{"compound": "Ru(0001)-(2×2) with 0.25 ML of O in hcp sites", "system": "surface Ru atom (bonded to 9 Ru, and to Cl of the adsorbate; 1.2 Å below the adsorbate-free surface's top heavy atom) beside reacted HCl (split into Cl (on Ru) and H (on Ru)), coverage 0.99 × 10¹⁴ cm⁻²", "method": "r²SCAN+rVV10", "remark": "other products may be lower", "shortest bond length Ru-Ru [Å]": 2.56, "longest bond length Ru-Ru [Å]": 2.73, "bond length Ru-Cl (to the adsorbate) [Å]": 2.45}